Simulation summary

1. FePt2Zn (P4/mmm), +2.4% biaxial strain in (001), no Poisson relaxation: LDA total magnetic moment per atom 0.85 μB/atom
2. Mg2Co2Ga (Immm), at the lattice parameters of Mg2Pd2Ga: PBEsol total magnetic moment per atom 0.24 μB/atom